DFT results

When Ba2Al3GaO8 (space group P1) is calculated with MACE-MPA-0 (machine-learned potential), the formation enthalpy is -2.99 eV per atom.
When Ga3B2As5 (space group Imm2) is calculated with DFT (LDA) (remark: doubtful: it includes the strain energy of another functional's geometry), the formation enthalpy is -0.08 eV per atom.
When In5AlP2As4 (space group R3) is calculated with SCAN+rVV10, the formation enthalpy is -0.34 eV per atom.
We ran hybrid DFT (HSE06) on PbHg2ZnSe4 (space group Pm) and found that its formation enthalpy is -0.42 eV per atom.
We ran DFT-PBEsol on HfZrCS (space group P6_3mc) and found that its formation enthalpy is -1.48 eV per atom.
We ran DFT (r2SCAN) on Ga2Al2BSb5 (space group R3m) and found that its formation enthalpy is -0.03 eV per atom.
We ran hybrid DFT (HSE06) on HfWNbC3 (space group I4mm) and found that its formation enthalpy is -0.48 eV per atom.
We ran DFT (r2SCAN) on SnCd5Se5Te (space group P3m1) and found that its formation enthalpy is -0.57 eV per atom.
We ran rev-vdW-DF2 on KYSeTe (space group R3m) and found that its formation enthalpy is -1.62 eV per atom.
We ran hybrid DFT (HSE06) on BaZnSi (space group P63/mmc) and found that its formation enthalpy is -0.42 eV per atom.
We ran vdW-DF-C09 on CsScTe2 (space group R3m) (remark: doubtful: it includes the strain energy of another functional's geometry) and found that its formation enthalpy is -1.37 eV per atom.
We ran DFT (r2SCAN) on Mg4AgPt3Sb4 (space group P-43m) and found that its formation enthalpy is -0.67 eV per atom.
We ran mBEEF on In2SnGeS4 (space group P2/m) (remark: doubtful: it includes the strain energy of another functional's geometry) and found that its formation enthalpy is -0.26 eV per atom.
When La4Y2SnSiC2 (space group I4/mmm) is calculated with hybrid DFT (HSE06), the formation enthalpy is -0.51 eV per atom.
When BeZnS2 (space group I-42d) is calculated with DFT (r2SCAN), the formation enthalpy is -1.09 eV per atom.
We ran hybrid DFT (HSE06) on LiInSe2 (space group R-3m) and found that its formation enthalpy is -0.93 eV per atom.
When HfPtZn2 (space group Fm-3m) is calculated with SOGGA, the formation enthalpy is -0.49 eV per atom.
We ran DFT-PBEsol on CaSb2 (space group P21/m) and found that its formation enthalpy is -0.66 eV per atom.
When Cd2Ge2AsP3 (space group C2) is calculated with PET-MAD-S 1.6 (machine-learned potential), the formation enthalpy is -0.16 eV per atom.
When Cr2InGaO8 (space group Imm2) is calculated with rVV10 (remark: doubtful: it includes the strain energy of another functional's geometry), the formation enthalpy is -1.71 eV per atom.
We ran r2SCAN+D3(BJ)+SOC on BaSrZn4 (space group Imm2) and found that its formation enthalpy is -0.20 eV per atom.
We ran vdW-DF2 on La3YBi4 (space group Cmmm) and found that its formation enthalpy is -1.04 eV per atom.
We ran PET-OMAD-S (machine-learned potential) on Mg3MoP4 (space group Pmn2_1) and found that its formation enthalpy is -0.22 eV per atom.
We ran vdW-DF-cx on HfMo2TiN2 (space group Pm) (remark: doubtful: it includes the strain energy of another functional's geometry) and found that its formation enthalpy is -1.02 eV per atom.
We ran vdW-DF2 on Sc2AgAl (space group P4/mmm) and found that its formation enthalpy is -0.37 eV per atom.
We ran DFT (r2SCAN) on Ba3GeN (space group Pm-3m) and found that its formation enthalpy is -0.54 eV per atom.
When BaGa4Ge3 (space group P4/mmm) is calculated with r2SCAN+SOC, the formation enthalpy is -0.19 eV per atom.
When BaCu2Si (space group Pmmn) is calculated with mBEEF, the formation enthalpy is -0.26 eV per atom.
When NaIF6 (space group R-3) is calculated with DFT (r2SCAN), the formation enthalpy is -1.94 eV per atom.
We ran AM05 on Mg3Zn4O7 (space group R3m) (remark: doubtful: it includes the strain energy of another functional's geometry) and found that its formation enthalpy is -2.01 eV per atom.
When SrTi2Pt2 (space group I4/mmm) is calculated with PET-OMat-S (machine-learned potential), the formation enthalpy is -0.77 eV per atom.
We ran MACE-MPA-0 (machine-learned potential) on ZnTiTa (space group P4/nmm) and found that its formation enthalpy is -0.08 eV per atom.